DFT results

We ran ωB97X-D3(BJ) on the transition state of the gas-phase protolysis SiH2Br2 + H2 → SiH3Br + HBr (singlet path) and found that its r(H–Br) for the bond being formed is 1.89 Å and its Mayer bond index for the forming H-Br bond is 0.25.

When the reaction O-H* + AlEt3 → O-AlEt2* + C2H6 (first ligand exchange) on a-InGaZnO₄ (6.9 OH/nm²) (1.16 nm² supercell) is calculated with r2SCAN+rVV10 (remark: one patch of a glass that a learned potential made), the energy of the slab's highest occupied state with respect to vacuum prior to reaction is -5.87 eV, the slab LUMO energy relative to vacuum before the reaction step is -4.00 eV and the Δμ⊥ per cell (TS minus unreacted surface, positive toward vacuum) is -0.14 e Å.

When the oxidative addition reaction PtCl₂(CO) + Cl₂ → PtCl₄(CO) in the gas phase is calculated with ωB97M-V//ωB97X-D3(BJ) (remark: this method missed its lab check on transition metals' reaction enthalpies), the ΔrH(298 K) is -39.3 kJ/mol, the Gibbs free energy of reaction at 100 °C and 1 bar is 16.8 kJ/mol, the Gibbs free energy of reaction at 200 °C and 1 bar is 32.1 kJ/mol, the Gibbs free energy of reaction at 300 °C and 1 bar is 47.2 kJ/mol and the Gibbs free energy of reaction at 400 °C and 1 bar is 62.2 kJ/mol.

When the removal of one surface atom as GeCl4(g) on H-terminated Ge(111) (one H per top Ge atom) with 4.8 HCl per nm² adsorbed (1.25 nm² surface cell) is calculated with r2SCAN+rVV10 (remark: not checked against measurements; a rebuilt layer, which a real surface needn't reach; an upper bound), the energy of removal at the most favourable site found, using surface ligands where any are needed is 3.57 eV.

When the reaction Rh(CO)* → Rh* + CO* on Si-terminated MnP-type RhSi(011) (axes b < a < c) precovered with 2.5 Cl per nm² (1.58 nm² cell) is calculated with harmonic transition-state theory on optB88-vdW//rev-vdW-DF2 (remark: the same calculation in rev-vdW-DF2 missed its lab check on clean surfaces' barriers), the decadic logarithm of the forward rate coefficient in s⁻¹ at 200 °C is -1.4, the decadic logarithm of the forward rate coefficient in s⁻¹ at 300 °C is 1.1, the decadic logarithm of the forward rate coefficient in s⁻¹ at 400 °C is 2.8 and the log10 of the reverse rate coefficient in s⁻¹ per surface site at 300 °C, for unit coverages of the reacting species is 7.9.

When cleavage of SiH₂I₂* into SiHI₂* and H* on CsCl-structured RuSi(110) with Ru/Si termination and 12.3 preadsorbed O per nm² (surface cell area 0.97 nm²) is calculated with harmonic transition-state theory on optB88-vdW//rev-vdW-DF2 (remark: the same calculation in rev-vdW-DF2 missed its lab check on clean surfaces' barriers; the surface itself rearranges; the layer rearranges into a lower form than its reference; it may split as it lands; the layer has a lower arrangement that the search missed; counts from the reactant's rearranged layer; the search may have missed a lower arrangement of the layer; may include a further rebuilding of the surface), the decadic logarithm of the forward rate coefficient in s⁻¹ at 200 °C is 2.5, the decadic logarithm of the forward rate coefficient in s⁻¹ at 300 °C is 4.2 and the decadic logarithm of the forward rate coefficient in s⁻¹ at 400 °C is 5.4.

When an unsupported (100) film with a thickness of 0.73 nm, made of Pt-Al compound PtAl (space group P2₁3, no. 198) (6-layer slab, both surfaces Al/Pt-terminated, cut 0.92 Å above the underlying Al/Pt layer, 4.2 H atoms/nm² ordered on the upper surface only, T = 300 K, transport along the lower-conductance in-plane <100> direction, atomic-sphere projection) is calculated with r2SCAN meta-GGA, the fraction of the ballistic conductance carried by the adsorbed H atoms is 0.7 %, the layer-resolved ballistic conductance fraction (layer 1 from the top, mixed Al–Pt plane) is 14.6 %, the layer-resolved ballistic conductance fraction (layer 2 from the top, mixed Al–Pt plane) is 18.1 %, the layer-resolved ballistic conductance fraction (layer 3 from the top, mixed Al–Pt plane) is 14.6 %, the layer-resolved ballistic conductance fraction (layer 4 from the top, mixed Al–Pt plane) is 15.2 % and the layer-resolved ballistic conductance fraction (layer 5 from the top, mixed Al–Pt plane) is 19.1 %.

We ran harmonic transition-state theory on r2SCAN+rVV10//rev-vdW-DF2 on the reaction CH3C(CH)NC(CH2)NC(CH2)CH3* → CH3C(CH)NC(CH2)NC(CH2)CH2* + H* on Al/Cu-terminated η2-CuAl(001) (axes b < c < a) (remark: the same calculation in rev-vdW-DF2 missed its lab check on barriers) and found that its decadic logarithm of the forward rate coefficient in s⁻¹ at 200 °C is 2.5, its decadic logarithm of the forward rate coefficient in s⁻¹ at 300 °C is 4.2, its decadic logarithm of the forward rate coefficient in s⁻¹ at 400 °C is 5.4 and its log10 of the reverse rate coefficient in s⁻¹ per surface site at 300 °C, for unit coverages of the reacting species is 8.9.